the gas-phase dissociative electron attachment e⁻ + Htriaz → (CH3)2CHNN + NHiPr⁻ (parent molecule: 1,3-diisopropyltriazene) was studied in r²SCAN-D4//ωB97X-D3(BJ) (remark: not checked against measurements), where its thermochemical threshold energy at 0 K equals 1.21 eV. the gas-phase reaction B(NEtMe)3 → B(NEtMe)2 + NEtMe was studied in a collision-limit estimate on ωB97M-V//PBE0-D3(BJ) (remark: not checked against measurements), where its log10 of an upper bound on the high-pressure rate constant in s⁻¹ (200 °C) equals -29.3, its log10 of an upper bound on the high-pressure rate constant in s⁻¹ (300 °C) equals -20.5 and its log10 of an upper bound on the high-pressure rate constant in s⁻¹ (400 °C) equals -14.3. dissociation of I from adsorbed SiIOC(CH$_3$)(CHC(CH$_3$)(O)), leaving SiOC(CH$_3$)(CHC(CH$_3$)(O))* with I* also adsorbed, on the Si-terminated (111) facet of CoSi$_2$ was studied in r²SCAN+rVV10//rev-vdW-DF2 (remark: not checked against measurements), where its reaction energy (each species adsorbed separately) equals -0.03 eV. Within r²SCAN+rVV10, an isolated nickel atom adsorbed on the graphene basal plane (remark: this method missed its lab check on barriers) is found to have a hopping diffusion barrier in the easiest direction of 0.256 eV. Within DFT (LDA), a 6-layer stack of BN in Ab Bc Ca Ab Bc Ca stacking (sites lettered from the bottom, anions in capitals) (remark: not checked against measurements) is found to have a valence band maximum relative to the vacuum above of -5.395 eV and a conduction band minimum relative to the vacuum above of -1.809 eV. The band of the O-H stretch of weakly hydrogen-bonded OH bonded to Ga and Si (one mode per cell) at the reacting site after the step O-H* + GaMe3 → O-GaMe2* + CH4 on low-cristobalite SiO$_2$(101) (single-silanol coverage: 4.9 nm⁻²) (in-plane cell area of 1.6 nm²) was studied in DFT-PBEsol (remark: such values missed their lab check in r2SCAN+rVV10; the product may have lower forms), where its harmonic wavenumber equals 3383 cm-1. Within scalar-relativistic Hartree-Fock, an isolated pair of neutral B and N atoms (lowest electronic state found, spin-unrestricted) (remark: unlike r2SCAN's) is found to have a net number of unpaired spins (0.15 Å apart) of 2. Au on Si's site in 4H-SiC (space group P63mc) (in its lowest form at each charge) was studied in hybrid DFT (HSE06) (remark: not checked against measurements), where its transition level above valence band (+1/0) equals 0.56 eV, its pressure coefficient of the transition level's height above the valence band (+1/0) equals 5 meV/GPa and its pressure coefficient of the transition level's depth below the conduction band (+1/0) equals -2 meV/GPa. Within r²SCAN+rVV10, adsorption system of AlBr$_3$ on hydroxylated Al$_2$O$_3$(0001) (α phase), 15.3 bridging OH nm^-2 (undissociated, 0.73 molecules/nm²) is found to have a deformation energy of the surface of 1.70 eV, a deformation energy of the adsorbate of 2.63 eV, an interaction energy of the deformed adsorbate and surface of -7.31 eV, a nonlocal dispersion term of the adsorption energy of -0.49 eV, a zero-point energy change on adsorption of 0.02 eV and a highest harmonic wavenumber of the adsorbate of 478 cm-1. An O atom (bonded to 2 In and 1 Ga at 1.93 to 2.10 Å) in low-density a-InGaZnO$_4$ model with ρ = 4.75 g·cm⁻³ (pristine, quenched model 3) was studied in LAK on r²SCAN geometries (remark: such values missed their lab check; a learned potential made the glass), where its quadrupole coupling C_Q of ¹⁷O equals 5.04 MHz. An O atom (bonded to 2 In, 1 Ga and 1 Zn at 1.89 to 2.43 Å) in In-Ga-Zn oxide (amorphous, 2:1:1 metal atomic ratio) (pristine, quenched model 2) was studied in DFT (r2SCAN) (remark: such values missed their lab check; a learned potential made the glass), where its quadrupole coupling C_Q of ¹⁷O equals -1.94 MHz and its field-gradient asymmetry η equals 0.56. Within ωB97M-V/SMD//B3LYP-D4, the second intermediate in the aqueous cleavage of the B-O bond of B(OH)2-OSi(OH)3 (a cluster model of borosilicate glass) by two HF (3 further explicit waters, etchant at 1 mol/L, its parts already together, associative path; at this point: adduct) is found to have a B-O Wiberg bond order (bond to the leaving group) of 0.83, an intrinsic atomic orbital charge on the central B of 0.99 e, an intrinsic atomic orbital charge on the leaving O of -0.89 e and a B-F Wiberg bond order (new bond) of 0.74. Randomly distributed B interstitials in Al (space group Fm-3m) (2.9 defects per 100 lattice sites, static lattice, directionally averaged) was studied in PBEsol + Kubo-Greenwood (remark: not checked against measurements), where its residual resistivity equals 7.0 μΩ cm and its residual resistivity per defect concentration equals 2.4 μΩ cm per % of sites. Within r²SCAN + defect scattering theory, interstitial Cl in Ti5Si3 (space group P63/mcm) (remark: not checked against measurements; only the initial slope, as a whole at.% may add far less) is found to have a residual resistivity in the dilute limit (averaged over directions) of 25.9 μΩ cm per at.%, a residual resistivity in the dilute limit (along a) of 34.1 μΩ cm per at.% and a residual resistivity in the dilute limit (along c) of 9.44 μΩ cm per at.%. An In atom (bonded to 6 O; 2.24 Å from the defect) at an O vacancy (charge +2; the missing O was bonded to 3 In and 1 Zn; nearest metals In at 2.1 Å, In at 2.2 Å, Zn at 2.4 Å, In at 2.8 Å and Zn at 3.5 Å) in amorphous In-Ga-Zn oxide (In:Ga:Zn = 1:1:2) was studied in DFT (r2SCAN) (remark: not checked against measurements; a learned potential made the glass; includes a lasting rearrangement of the glass; without the cell's charged background, about 0.2 eV higher per unit of positive charge; with the core hole its sign may differ), where its initial-state In 1s binding-energy shift (relative to its element's mean in the defect-free film) equals -0.17 eV and its initial-state In 1s binding-energy shift (relative to the same atom without the defect) equals -0.40 eV. Ba-doped tetragonal (P42/nmc) ZrO$_2$ with Ba on 3.12% of cation sites and compensating vacancies on 1.56% of O sites (in-plane cell vectors of the polar phase's (001) plane scaled by -3% biaxial strain, own orientation of lowest energy, one special quasi-random Zr$_{31}$BaO$_{63}$ cell) was studied in DFT (r2SCAN) (remark: not checked against measurements), where its theoretical band gap (counting any defect levels) equals 4.5 eV. Within binary-encounter-Bethe (BEB) theory on Hartree-Fock orbitals with an ωB97M-V threshold, gaseous SbHBr2 (name: dibromohydridoantimony) (remark: not checked against measurements) is found to have an electron-impact ionization rate coefficient (Maxwellian electrons, kT = 2 eV) of 4.3e-16 m³/s, an electron-impact ionization rate coefficient (Maxwellian electrons, kT = 3 eV) of 3.5e-15 m³/s, an electron-impact ionization rate coefficient (Maxwellian electrons, kT = 5 eV) of 2.2e-14 m³/s and an electron-impact ionization rate coefficient (Maxwellian electrons, kT = 10 eV) of 1e-13 m³/s. the gas-phase reaction YCp2H → YCp2 + H was studied in PBE0-D3(BJ), where its Y-H distance to the leaving ligand in the reactant equals 2.005 Å, its total Wiberg-Mayer bond order to the leaving ligand equals 0.77, its relaxed force constant of the bond that breaks equals 112 N/m, its Bader charge on the leaving ligand in the reactant equals -0.68 e and its electronic dissociation energy to unrelaxed fragments equals 308 kJ/mol. Within a collision-limit estimate on PBE0-D3(BJ), the gas-phase reaction V(SH)4 → V(SH)3 + SH (remark: not checked against measurements) is found to have a log10 of an upper bound on the high-pressure rate constant in s⁻¹ (200 °C) of -9.0, a log10 of an upper bound on the high-pressure rate constant in s⁻¹ (300 °C) of -4.2 and a log10 of an upper bound on the high-pressure rate constant in s⁻¹ (400 °C) of -0.9. a Ge dangling bond (backed by two Si and one Ge) near the interface of SiO2 on relaxed Si0.75Ge0.25(001) (1.4 Å into the Si0.75Ge0.25 from interface 1, total charge 0, reaction: Ge• + H2 → Ge-H + H) was studied in DFT (r2SCAN) (remark: one path at one site in one model; the released atom ends up bonded, not free; the reactants have a lower arrangement; the same calculation in HSE06 missed its lab check), where its forward barrier equals 1.27 eV and its reaction energy (final less initial state) equals 0.39 eV. Within ωB97M-V//ωB97X-D3(BJ), the gas-phase dissociative ionization e⁻ + Fe(C2Me2)(CO)3 → Fe(C2Me2)(CO)2 + CO⁺ + 2 e⁻ (C2Me2: 2-butyne) (remark: not checked against measurements; the double hybrid and the other functionals disagree) is found to have a thermochemical threshold energy at 0 K of 15.28 eV. the gas-phase electron-impact dissociative ionization e + MoCl$_2$I → MoCl$_2$⁺ + I + 2e was studied in PBE0-D3(BJ)//ωB97X-D3(BJ) (remark: not checked against measurements), where its thermochemical threshold energy at 0 K equals 11.30 eV. Hf$_{0.5}$Zr$_{0.5}$O$_2$ (polar orthorhombic, Pca2_1) co-doped with La on 3.12% and Sc on 3.12% of cation sites, with charge-compensating vacancies on 1.56% of the O sublattice (stress-free, Hf$_{15}$Zr$_{15}$LaScO$_{63}$ SQS supercell, one configuration) was studied in HSE06 on r²SCAN+rVV10 geometries (remark: not checked against measurements), where its theoretical band gap (counting any defect levels) equals 4.9 eV. Within DFT (r2SCAN), tetragonal (P42/nmc) ZrO2 with Yb on 6.25% of the cation sites and compensating vacancies on 1.56% of the O sites (stress-free, one quasi-random Zr30Yb2O63 cell) (remark: not checked against measurements) is found to have a mean optical permittivity of 5.01. An ordered monolayer of the amine C4H11N (R-NH2 → RNH2*, R = butyl) on adsorbate-free monoclinic WO$_3$(001) surface (molecules packed at 3.69 per nm², 2 to a cell) was studied in rev-vdW-DF2 (remark: this kind of calculation missed its lab check), where its monolayer thickness (from the uncoated surface's top atom to the molecules', not counting H) equals 4.1 Å. Si on Hf's site next to a vacancy of O in monoclinic HfO2 (space group P21/c) (charge -1, spin 1/2, on the O site with 3 Hf at a mean 2.08 Å, about C1 symmetry, nucleus: Si with 2 O at 1.70 to 1.74 Å and 1 Hf at 2.75 Å, part of the defect and with the most spin) was studied in hybrid DFT (HSE06), where its net spin on the atom (in its Voronoi cell) equals 0.514 electrons, its net s spin on the atom (in its PAW sphere) equals 0.087 electrons, its net p spin on the atom (in its PAW sphere) equals 0.172 electrons and its net d spin on the atom (in its PAW sphere) equals 0.004 electrons. Within rev-vdW-DF2, the reaction H2* → 2 H* on Si-terminated tetragonal MoSi2(112) precovered with 16.9 F per nm² (in-plane cell area 1.24 nm²) (remark: not checked against measurements; the surface itself rearranges; may include a further rebuilding of the surface) is found to have a reaction energy (each species adsorbed separately) of 0.04 eV. Within ωB97M-V without VV10//ωB97X-D3(BJ), gaseous Ru(allyl)Br(CO)2 (name: (allyl)bromodicarbonylruthenium) is found to have a dipole moment of 4.97 D. Within r²SCAN molecular dynamics, one impact of a neutral 6.8 eV Xe atom on bare Pt(111) (incident at 45° from the normal, on a line that passes 1.72 Å from Pt at the top and 1.99 Å from Pt at the top, slab at 0 K) (remark: not checked against measurements; one trajectory, not a mean) is found to have a kinetic energy of the reflected Xe of 4.58 eV, a share of its energy that the reflected Xe keeps of 67.4 %, an exit angle of the reflected Xe (from the normal) of 60 degrees and a scattering angle of the reflected Xe (from its incident direction) of 75 degrees. AlH2(hfac) adsorbed on Al-terminated θ-CuAl2(001) (hfac: hexafluoroacetylacetonate) was studied in optB88-vdW//rev-vdW-DF2 (remark: the same calculation in rev-vdW-DF2 missed its lab check on binding energies), where its harmonic free energy of adsorption at 10 Pa (200 °C) equals -1.46 eV, its harmonic free energy of adsorption at 10 Pa (300 °C) equals -1.14 eV and its harmonic free energy of adsorption at 10 Pa (400 °C) equals -0.83 eV. Within RPBE ΔSCF on r²SCAN+rVV10 geometries, a C atom (in C3H7Si; bonded to 2 H and 2 C) of reacted Si(nPr)Cl3 (split into C3H7Si (on Mo) and 3 × Cl (on Mo)) on pristine molybdenum (110) substrate (0.89 nm⁻² coverage) (remark: not checked against measurements; other products may be lower; a charge-transfer final state, so the main line may lie higher) is found to have a core-level C 1s binding-energy shift (relative to C bonded to 2 H and 2 C in gaseous Si(nPr)Cl3, after adding the adsorbate-free surface's work function) of -1.74 eV. Within HSE06 on r²SCAN geometries, an O atom (bonded to 1 In and 2 Ga at 1.84 to 2.18 Å) (the lower in coupling of 2 such) in In-Ga-Zn oxide (amorphous, 2:3:1 metal atomic ratio) (pristine, quenched model 2) (remark: such values missed their lab check; a learned potential made the glass) is found to have a quadrupole coupling C_Q of ¹⁷O of 5.28 MHz.